DFT results

Compound  Theory  Energy relative to quartz [kJ/mol per T]
SiO2 with the LAU topology at 380 K and 3 bar  PBE-D3(BJ)  11.5
AlPO4 with the CAN topology at 365 K and 2 bar  PBE-D3(BJ)  10.4
zeolitic BPO4 (framework code ATS, P = 3 bar, T = 330 K)  PBE-D3(BJ)  2.84